BaSrHfPbO₆ (#25)
functional: DFT (PBE)
formation energy: -2.52 eV per atom

CoC2N2S2, sheet, +6% uniaxial strain in its plane, at right angles to a shortest lattice vector
functional: DFT (PBE)
magnetic moment: 0.14 μB per atom

tin antimonide (#123), +0.75% uniaxial strain along [110]
functional: PET-OMAD-S (machine-learned potential)
energy relative to the unstrained cell: 0.221 meV/atom
uniaxial stress, positive in tension: 0.324 GPa

strontium manganite (#221)
functional: r2SCAN meta-GGA
remark: not the ground state; doubtful
density of states within about 0.2 eV of the Fermi level: 0.105 states/eV per atom
spin polarisation near the Fermi level: -33.96 %

NiAgCu₂ (#166)
functional: EAM (force field)
elastic constant C44: 27.21 GPa
Poisson's ratio (Hill average): 0.382
longitudinal speed of sound in a polycrystal: 4.107 km/s
transverse speed of sound in a polycrystal: 1.793 km/s
elastic Debye temperature: 254.1 K

Mg₃Zn₅O₈ (#6), -2% uniaxial strain along [001]
functional: PW91
electron effective mass: 0.25 electron masses

Zr₄Cr₃N₇ (#12)
functional: r²SCAN+rVV10
density of states within about 0.4 eV of the Fermi level: 0.299 states/eV per atom
spin polarisation near the Fermi level: 16.56 %
largest spin moment on one atom: 3.048 μB

niobium pentoxide (#10)
functional: DFT (PBEsol)
formation energy: -2.69 eV per atom
experiment: formation enthalpy = -1902 kJ/mol (α, 298 K)

WGeSn (C2/m)
functional: DFT (PBEsol)
density of states within about 0.2 eV of the Fermi level: 0.345 states/eV per atom

YScGa4Al2N8 (I-4m2)
functional: DFT (PBE)
volume: 12.6 Å³ per atom

PdCu3InBi (P-6m2)
functional: DFT (PBE)
volume: 17.6 Å³ per atom

ZrMoCoSi2 (I-4m2), +0.5% biaxial strain in the (001) plane
functional: DFT (PBEsol)
lattice constant a: 3.763 Å
lattice constant c: 10.55 Å
density: 6.720 g/cm³
mean distance to the nearest neighbour: 2.460 Å
shortest distance from Zr to its first shell of neighbours: 2.900 Å
longest distance from Zr to its first shell of neighbours: 3.239 Å